compound & space group & case & theory & remark & result \\
\hline
B19 AuCd & - & J ∥ [010] on (101), single crystal, Fuchs-Sondheimer-type diffuse surfaces with p = 0 & r2SCAN + a Boltzmann size-effect model & not checked against measurements; its bulk resistivity comes from a calculation that missed its lab check & resistivity at 295 K for a film thickness of 5 nm 18.7 μΩ-cm; resistivity at 295 K for a film thickness of 10 nm 13.5 μΩ-cm; resistivity at 295 K for a film thickness of 20 nm 10.7 μΩ-cm \\
amorphous InGaZnO4 (cooled at 270 K/ps) & - & Ga atom (bonded to 4 O; 3.45 Å from the defect) at an O vacancy (charge +2; the missing O was bonded to 2 In and 1 Ga; nearest metals Ga at 2.1 Å, In at 2.4 Å, In at 2.8 Å, Ga at 3.5 Å and In at 3.8 Å) & LAK on r2SCAN geometries & such values missed their lab check; a learned potential made the glass; includes a lasting rearrangement of the glass & nuclear quadrupole coupling constant C_Q of ⁷¹Ga 20.0 MHz \\
AuAl$_{2}$ & #225 & interstitial fluorine, another low-energy configuration, F with 2 neighboring Al, 1.50 Å from the closest Al site of the perfect crystal & r2SCAN+rVV10 on rescaled r2SCAN geometries & not checked against measurements & relative energy E$_{rel}$ with respect to the site most favoured by r2SCAN (F with 2 neighbouring Al, no zero-point correction) 0.08 eV \\
reaction Ru(cyclo[C(C(CH3)2)CHCHC(CH3)CHCH])* → Ru* + cyclo[C(C(CH3)2)CHCHC(CH3)CHCH]* on Ru(10-11) & - & - & optB88-vdW//rev-vdW-DF2 & the same calculation in rev-vdW-DF2 missed its lab check & E$_{TS}$ − E$_{IS}$, with the adsorbed reactant as initial state 1.22 eV \\
the gas-phase reaction Hf(CH3)2Cp2 + cyclo[OSiH2OSiH2OSiH2] → Hf(OSiH2OSiH2OSiH2(cyclo[CHCHCHCHCH]))(CH3)2Cp & - & second reactant: a molecular model of a siloxane ring of three Si; surface modeled: silica & ωB97X-D3(BJ) & another of the model's groups binds in the highest saddle, which may lie too low & singlet TS entropy relative to isolated reactants (T = 298 K, p = 1 bar) -198.9 J/(mol K); ΔZPVE from the separated reactants to the singlet TS 3.7 kJ/mol \\
amorphous SiO2 with 4.1 Si-CH3 per nm² & - & reaction Mo(CO)6 → MoC6O6(CH3)* (in which the surface's Si-C bond parts, with what it took from the surface in brackets), 1.45 nm² cell & ωB97M-V//r2SCAN+rVV10 & r2SCAN+rVV10 missed its lab check on barriers; may include the release of crowding strain; one patch of a glass that a learned potential made; the slab may have a lower form & ΔE‡ (from the adsorbed state) 3.90 eV; energy of the transition state with respect to the separated reactants 3.31 eV \\
amorphous InGaZnO_x (In/Ga/Zn molar ratio 10/1/1) & - & O atom (of a hydroxyl; neighbours In at 2.16 Å (which has 6 O), In at 2.16 Å (6 O), Zn at 2.39 Å (5 O); H at 0.985 Å; 0.98 Å from the defect) at interstitial H (charge +1; as a hydroxyl; nearest metals Zn at 2.2 Å, In at 2.5 Å, In at 2.6 Å, In at 2.7 Å and In at 2.9 Å), 1 eV broadening applied, energy calibrant: measured ZnO peak & LAK with a full core hole on r2SCAN geometries & not checked against measurements; a learned potential made the glass & O K-edge XAS peak cross-section (1st of 2 peaks) 1.22 Mb; O K-edge XAS peak cross-section (peak 2 of 2) 0.75 Mb \\
interstitial C at an asymmetric Σ75 (3 $\bar{4}$ 0)/(2 $\bar{1}$1 10) GB in fcc Cu, 52.2° & - & rank 10 among 70 sites, lowest MLIP energy first, solute density 1.04 nm⁻² & RPBE & not checked against measurements & binding energy relative to the solute's most stable bulk Cu site, negative when bound -0.41 eV \\
amorphous oxide of In and Ga in the atomic ratio 1:2 & - & Ga atom (bonded to 5 O; to 6 O without the defect; 2.21 Å from the defect) at an O vacancy holding two H (charge +2; as one H on metal and a hydroxyl; the missing O was bonded to 4 Ga; nearest metals Ga at 1.8 Å, Ga at 2.0 Å, Ga at 2.2 Å, Ga at 2.2 Å and Ga at 3.3 Å) & LAK on r2SCAN geometries & such values missed their lab check; a learned potential made the glass & nuclear quadrupole coupling constant C_Q of ⁷¹Ga 19.7 MHz \\
gas-phase reaction MoCl5Br → MoCl5 + Br & - & - & ωB97M(2)//PBE0-D3(BJ) & - & enthalpy of bond dissociation at 298 K 71.6 kJ/mol \\
IrSi thermal ALD (substrate: Si-terminated IrSi(011), axes: b < a < c, first pulse: Ir(Me-amd)(CO)$_{2}$, second pulse: Si$_{2}$H$_{6}$) & - & doses: 10 Pa for 2 s then 100 Pa for 10 s, with 5 s purges, Me-amd: N,N'-dimethylacetamidinate & a mean-field microkinetic model on r2SCAN+rVV10//rev-vdW-DF2 (worse than guessing on published processes) & this model missed its lab check; growth from the precursor alone may be false; the precursor already loosens a ligand as it lands; the model has no sink for the precursor's carbon, so any that stays limits growth; unlimited, CVD-like growth from an endless supply of gas, off the film's composition, with solid SiC favoured & net growth per cycle (GPC) of Ir at 300 °C 1.1 atoms/nm²; net growth per cycle (GPC) of Si at 300 °C 1.8 atoms/nm² \\
SiFI3* dissociation to SiI3* + F* on Ni-terminated δ-Ni2Si(100) (cell axes ordered b < a < c) & - & - & rev-vdW-DF2 & not checked against measurements & reaction energy E$_{rxn}$, non-interacting separate adsorbates -0.69 eV \\
Si$_{2}$N$_{2}$O & #36 & nitrogen-on-oxygen antisite defect, charge -1, atom: O with 2 Si at 1.63 Å, 3.4 Å from the defect & r2SCAN ΔSCF & such values missed their lab check & O 1s core-level shift relative to the perfect crystal -0.67 eV; initial-state contribution to the O 1s core-level shift relative to the perfect crystal -0.65 eV; final-state contribution to the O 1s core-level shift relative to the perfect crystal -0.02 eV \\
clean (0001)-oriented α-Al$_{2}$O$_{3}$ slab & - & etch step *Al + *OH + HF(g) → *Al-F + H2O(g) (HF turning OH into H2O; once the site has reacted with 1 HF), A = 1.37 nm² per surface cell & r2SCAN+rVV10 & the saddle covers only a later part of the step & Al-F separation at the saddle point (bond formed in the reaction) 1.84 Å; O-H separation at the saddle point (bond formed in the reaction) 1.34 Å; fluorine-hydrogen distance in the transition-state geometry, for the bond that breaks 1.09 Å; length of the shortest of 3 scissile O-Al bonds in the transition-state geometry 1.90 Å; O–Al separation at the saddle point (longest of 3 bonds broken in the reaction) 3.07 Å; lower bound on the imaginary frequency of the transition state 505 cm^-1 \\
IrAl & Pm-3m & free-standing 1.06 nm thick (110) film, 5 atomic layers, with 7.9 O atoms/nm² adsorbed in an ordered layer on the top face & PBEsol on rescaled r2SCAN geometries & not checked against measurements & surface binding energy per adsorbed O atom with respect to ½ O$_{2}$ (negative if favourable, not ZPE-corrected) -3.00 eV \\
the reaction CHCHCHCHCC* + O* → CCHCHCHCC* + OH* on Mo(111) & - & - & rev-vdW-DF2 & this method missed its lab check & E$_{act}$ vs. separately adsorbed reactants 0.63 eV \\